Crystal  Space group  Theory  Remark  Energy of mixing from Pb4CdTe5 and Pb4CdS5 in the Immm structure [meV/atom]
Pb₄CdTeS₄  #71  r²SCAN  doubtful: the cell and its end members may not have kept one structure  33.23